DFT results

Compound & System & Method & Remark & σ over samples of min E_f + E_m (long-range), charge +1 [eV] \\
\hline
a-InGaZnO4 (cooled at 3 K/ps) with interstitial H & Fermi level at the conduction band edge, relative to ½H2 & DD-PBE0 & a learned potential made the glass; the activation energy is too high, to judge by measurements & 0.10 \\
interstitial H in amorphous In-Ga-Zn-O with an In:Ga:Zn atomic ratio of 1:1:2 & Fermi level at the conduction band edge, relative to ½H2 & HISS & a learned potential made the glass; the activation energy is too high, to judge by measurements & 0.10 \\
H_i defect in amorphous In-Hf oxide, cation ratio In:Hf = 5:1 & Fermi level at the conduction band edge, relative to ½H2 & HSE & a learned potential made the glass; the activation energy is too high, to judge by measurements on In-Ga-Zn oxides & 0.06 \\
H_i defect in amorphous In-Zn oxide, cation ratio In:Zn = 5:1 & Fermi level at the conduction band edge, relative to ½H2 & DD-PBE0 & a learned potential made the glass; the activation energy is too high, to judge by measurements; some of HISS's saddles weren't converged & 0.08 \\